compound, symmetry, case, experimental value, method, remark, result
Ta2BP(11-20) surface, P63/mmc, thickness t = 6.6 Å, -, vdW-DF2, doubtful: it includes the strain energy of another functional's geometry, surface energy per unit area 2.65 J/m2
VCu2, -, "(101) film, slab thickness ca. 10 Å, Miller indices {331} in the underlying cubic lattice, Au substitution at the outermost Cu positions", -, r2SCAN, doubtful, WF 4.78 eV
In8PAs6Sb, Pmm2, "neutral fluorine at an interstitial site, 32-atom simulation cell, with respect to the elemental phases", -, r2SCAN, -, formation energy E_f -2.32 eV
TiGaF5, C2/c, "neutral gallium vacancy, 28-atom supercell", -, GW (G0W0@r²SCAN), -, computed electronic gap between occupied and empty levels 4.005 eV
AgAlS2(100) surface, Pna21, thickness t = 16.4 Å, -, PBEsol, -, electron affinity (EA) 4.32 eV
Sr2NiCuP2, P-6m2, -, -, r²SCAN+SOC, -, density of states within about 0.4 eV of the Fermi energy 0.410 states/eV per atom
Hg3ZnTe4, R3m, -, -, r2SCAN, -, cell volume per atom 33.7 Å^3/atom
Sb2Se2Te, R-3m, "oxygen at the selenium position, on 1 of 14 sublattice sites", -, r²SCAN+D3(BJ), -, length of lattice vector a 4.099 angstrom; c-axis length 29.54 angstrom; average nearest-neighbor distance at the 3-coordinate dopant site 2.209 angstrom; ΔV/V (per-atom volumes) -0.443 %
CoPd4Pt4, Cm, -, -, PET-OMat-S (machine-learned potential), -, cell volume per atom 15.0 Å^3/atom
Ti2Rh(110) surface, I4/mmm, thickness t = 10.7 Å, "bulk Ti2Rh (phase not stated): band gap 0 eV (a metal, no gap)", r²SCAN+D3(BJ)-ATM, -, computed band gap E_g 0.00 eV
Pt3In2Sb, Cmcm, -, -, PBEsol, without LO-TO splitting, highest phonon wavenumber at q = 0 (without LO–TO splitting) 204 cm^-1
Ti2MoAu, P4/mmm, -, -, r2SCAN, -, length of lattice vector a 3.227 angstrom; c-axis length 6.239 angstrom; mass density 9.934 g/cc; average nearest-neighbor distance 2.732 angstrom; closest atom–atom distance 2.698 angstrom
CoNi5, Cmmm, "gold at the nickel position (site 2 of 3), on 1 of 30 sublattice sites", -, GAM, -, density of states within about 0.4 eV of the Fermi energy 1.343 states/eV per atom; degree of spin polarisation around E_F -79.38 %; cell spin magnetic moment 30.95 Bohr magnetons; largest atomic spin magnetic moment 1.946 Bohr magnetons
WMoC, P-3m1, "(10-10) surface, 7.9 Å film", -, HSE06, -, density of states within about 0.2 eV of the Fermi energy 0.488 states/eV per atom
Cu2ZnSnS4, P-42c, -, -, r2SCAN, -, length of lattice vector a 5.414 angstrom; c-axis length 10.82 angstrom
MoRu2, -, "(0001) film, about 13 Å thick", -, WC, -, WF 4.57 eV